reaction Ru(cod)(CO)3* → Ru(CO)3* + cod* on Ru(0001), cod: 1,5-cyclooctadiene | harmonic transition-state theory on r2SCAN+rVV10//rev-vdW-DF2 (remark: the same calculation in rev-vdW-DF2 missed its lab check on barriers; a ligand is bound by another atom than usual) | log10 of the forward rate constant in s⁻¹ (200 °C): -7.9 | log10 of the forward rate constant in s⁻¹ (300 °C): -4.0 | log10 of the forward rate constant in s⁻¹ (400 °C): -1.1